First-principles data

Q: What does GGA-PBEsol give for NbPo3 in No. 63?
A: The Allen–Dynes log-average phonon frequency (SOC included) is 10.6 meV and the twice the first moment of the Eliashberg function α²F(ω) with SOC is 72 meV².

Q: What does r²SCAN give for the (11-20) facet of Sc4Hf2Tc3Al3 in No. 164?
A: The γ_surf is 1.86 J m⁻².

Q: What does r²SCAN give for the (101) surface of Bi8SiF6 in P1?
A: The γ_surf is 0.16 J m⁻².

Task: estimate the r²SCAN result for Sc2NiOs3 in No. 166.
Answer: calculated Eg 0.00 eV

Q: What does r²SCAN+U give for Cu2Nb4O11 in P21?
A: The density is 5.29 g/cm3.

Task: estimate the r²SCAN result for Y8Si6H7Br8F21 in No. 1.
Answer: E_form -2.71 eV/atom

Q: What does r²SCAN give for the (101) facet of Nb2RhB2 in No. 128?
A: The γ_surf is 2.63 J m⁻².

Q: What does r²SCAN+rVV10 give for the (0001) surface of LiVCl6 in R-3 (remark: perhaps lowered by a distortion)?
A: The γ_surf is 0.39 J m⁻².

Q: What does G₀W₀@r²SCAN (with r²SCAN's spin-orbit coupling added) give for YAg3Se3 in No. 148?
A: The calculated G0W0+SOC direct band gap is 1.56 eV and the calculated direct QP gap minus fundamental QP gap (G_0W_0, SOC included) is 0.00 eV.

Task: estimate the TASK result for ordered CuIn0.5Ga0.5O2 in No. 164.
Answer: calculated Eg 1.40 eV

Task: estimate the r²SCAN result for TiGe7O16 in P2/m.
Answer: E_form -2.00 eV/atom

Q: What does r²SCAN+U give for schafarzikite-type NiSb2O4?
A: The total magnetic moment per atom is 0.00 μB/atom.

Task: estimate the r²SCAN+rVV10 result for V2SiS4 in No. 227.
Answer: E_form -1.05 eV/atom

Q: What does r²SCAN give for the (310) facet of Be2NiO3 in No. 36?
A: The γ_surf is 1.27 J m⁻².

Task: estimate the r²SCAN result for GeRe2O6 in No. 162.
Answer: calculated Eg 0.71 eV

Q: What does Boltzmann equation in r²SCAN give for GaAl3O6 in R3 (temperature: 300, grain: 20)?
A: The average lattice thermal conductivity at room temperature from the Boltzmann transport equation with r2SCAN is 18.61 W/(m·K), the lattice contribution to the thermal conductivity along the least conducting axis at room temperature, calculated by solving the BTE with the r²SCAN functional is 18.12 W/(m·K), the ratio of maximum to minimum directional lattice thermal conductivity at room temperature from the Boltzmann transport equation with the r2SCAN functional is 1.08, the mean fractional phonon linewidth at room temperature from r²SCAN Boltzmann transport calculations is 1.01 %, the coherence fraction κC/(κP + κC) at room temperature from r2SCAN BTE calculations is 2.41 % and the mean phonon thermal conductivity κph at room temperature and 20 nm grain size calculated with the r2SCAN functional is 5.9 W/(m·K).

Q: What does r²SCAN give for BiScCl6 in No. 163?
A: The density is 3.17 g/cm3 and the formation energy ΔEcp relative to the most competing phases is 1 meV/atom.

Q: What does r²SCAN give for D019 Co3Pt in P63/mmc?
A: The density is 12.88 g/cm3, the formation energy ΔEcp relative to the most competing phases is -47 meV/atom, the cohesive energy per atom is 5.05 eV/atom and the electronic DOS g(EF) is 0.50 per eV per atom.

Q: What does r²SCAN+U give for K2Ti3O7 in P21/m?
A: The E_form is -3.03 eV/atom.

Task: estimate the r²SCAN result for Sc2AlSi2 in P4/mbm.
Answer: E_form -0.74 eV/atom

Q: What does r²SCAN0 give for Ca2Hf3O8 in C2/m?
A: The atomic volume is 14.0 Å3/atom.

Task: estimate the AMSET without the carriers' screening of phonons (r²SCAN's bands fitted to HSE06's, with spin-orbit coupling) result for Bi2SeS2 in No. 160.
Answer: AMSET-calculated hole mobility μh at 900 K 8 cm²/(V s), maximum p-type power factor at 900 K from AMSET 11.9 μW/(cm K²), p-type Seebeck coefficient S (10¹⁹ cm⁻³, 900 K, AMSET) 240 μV/K, p-type zT_max at 900 K for an assumed κ_lat 0.64, AMSET-calculated p-type mobility at 900 K along the axis with the second-highest mobility 10 cm²/(V s) and 1/τ_POP (holes, pure crystal, 900 K) 289.3 per ps

Q: What does Boltzmann equation in PET-MAD, on a structure that the potential relaxed and DFT didn't give for Zr3Ni3InGeBi in No. 8 (temperature: 300)?
A: The average lattice thermal conductivity at room temperature from the Boltzmann transport equation with a machine-learned potential is 6.64 W/(m·K), the lattice thermal conductivity along the most conductive direction at room temperature from the Boltzmann transport equation with a machine-learned potential is 7.64 W/(m·K), the lattice thermal conductivity along the least conductive direction at room temperature (BTE, machine-learned potential) is 6.10 W/(m·K), the κL anisotropy (max/min) at room temperature from the phonon BTE with an ML potential is 1.25, the mean lattice contribution to the thermal conductivity at room temperature with all elements monoisotopic (Boltzmann equation, machine-learnt potential) is 6.74 W/(m·K) and the avg. phonon linewidth/frequency (300 K, BTE, ML potential) is 0.91 %.

Q: What does r²SCANh give for ordered Ga0.5Al0.5Sb0.75As0.25 in No. 115?
A: The high-frequency relative permittivity is 11.11, the lowest zone-centre optical mode frequency is 58 cm^-1 and the maximum zone-center phonon frequency with LO-TO splitting is 356 cm^-1.